r2SCAN+D4 gives PClF2 (P2_1/c) a crystal lattice energy of 34.6 kJ mol⁻¹. r2SCAN+D4 predicts that GeHCl3 (P2_1/c) has a crystal lattice energy of 41.2 kJ mol⁻¹. r2SCAN+D4 predicts that antimony pentachloride (C2/m) has a crystal lattice energy of 96.4 kJ mol⁻¹. r2SCAN+D4 predicts that GaIBr2 (C2/m) has a crystal lattice energy of 87.8 kJ mol⁻¹. r2SCAN+D4 gives AlH2Cl (C2/m) a crystal lattice energy of 37.5 kJ mol⁻¹. optB86b-vdW gives NbI2Br3 (P6_3/mmc) a crystal lattice energy of 101.7 kJ mol⁻¹. r2SCAN+D4 predicts that thiocyanogen (C2/c) has a crystal lattice energy of 71.8 kJ mol⁻¹ and a lattice energy without dispersion correction of 40.5 kJ mol⁻¹. r2SCAN+rVV10 gives germanium tetrachloride (P2_1/c) a crystal lattice energy of 51.0 kJ mol⁻¹. r2SCAN+D4 predicts that Ge2H2O3 (Fd-3m) has a crystal lattice energy of 147.0 kJ mol⁻¹. r2SCAN+D4 predicts that C2N4S2 (C2/m) has a crystal lattice energy of 78.6 kJ mol⁻¹ and a lattice energy without dispersion correction of 39.2 kJ mol⁻¹. r2SCAN+rVV10 predicts that arsenic(III) chloride (P2_12_12_1) has a crystal lattice energy of 60.2 kJ mol⁻¹. r2SCAN+D4 predicts that silane (I-43m) has a crystal lattice energy of 16.3 kJ mol⁻¹. r2SCAN+D4 gives Ga(BH4)Cl2 (P2_1/m) a crystal lattice energy of 53.8 kJ mol⁻¹. rev-vdW-DF2 gives arsenic pentachloride (Pmmn) a crystal lattice energy of 63.6 kJ mol⁻¹. r2SCAN+D4 gives C12N8S2 (C2/m) a crystal lattice energy of 171.6 kJ mol⁻¹ and a lattice energy without dispersion correction of 94.2 kJ mol⁻¹. r2SCAN+D4 gives GaI2Br (P2_1/c) a crystal lattice energy of 96.4 kJ mol⁻¹. r2SCAN+D4 gives arsenic triiodide (P-1) a crystal lattice energy of 81.9 kJ mol⁻¹. r2SCAN+D4 gives dichlorine oxide (I4_1/amd) a crystal lattice energy of 40.3 kJ mol⁻¹. r2SCAN+D4 predicts that phosphorus trifluoride (Pnma) has a crystal lattice energy of 25.5 kJ mol⁻¹. r2SCAN+D4 predicts that Hg5Al2I2Br6 (P-1) has a crystal lattice energy of 308.7 kJ mol⁻¹. r2SCAN+rVV10 gives tin(IV) chloride (P2_1/c) a crystal lattice energy of 57.2 kJ mol⁻¹. r2SCAN+D4 gives disulfane (P2_1) a crystal lattice energy of 47.6 kJ mol⁻¹. r2SCAN+rVV10 gives carbon tetrachloride (I-42m) a crystal lattice energy of 49.7 kJ mol⁻¹. r2SCAN+D4 predicts that C2N4TeS (Pc) has a crystal lattice energy of 115.2 kJ mol⁻¹ and a lattice energy without dispersion correction of 71.5 kJ mol⁻¹.